| formula | symmetry | case | functional | remark | E_f [eV] |
|---|---|---|---|---|---|
| TiSn₃S₈ | #166 | neutral V_{S} defect (next to 3 Sn), 24-atom cell, from the pure elements | DFT (PBEsol) | - | 1.10 |
| wolframite-type ScTaO₄ | - | neutral Ta_{Sc} defect, 24-atom cell, from the pure elements | DFT (PBEsol) | - | 4.61 |
| Nb2GaC MAX phase | P63/mmc | neutral Nb vacancy, 32-atom cell, from the pure elements | PW91 | doubtful: it includes the strain energy of another functional's geometry | 3.51 |
| TiRuO₄ | #113 | neutral V_{Ti} defect, 24-atom cell, from the pure elements | DFT (PBEsol) | - | 9.45 |
| Ga2AlP3 | P-1 | neutral Al interstitial, 24-atom cell, from the pure elements | r2SCAN meta-GGA | doubtful: it includes the strain energy of another functional's geometry | 2.13 |
| ScAlN₂ | #156 | neutral Sc_{Al} defect, 36-atom cell, from the pure elements | DFT (PBE) | doubtful: it includes the strain energy of another functional's geometry | -1.03 |
| VMoB₄ | #47 | neutral Vac_{V} defect, 24-atom cell, from the pure elements | PET-OMat-S (machine-learned potential) | - | 1.77 |
| C15 HfFe₂ | - | neutral Oᵢ defect, 24-atom cell, Hf-rich | r2SCAN meta-GGA | doubtful: it includes the strain energy of another functional's geometry | -1.70 |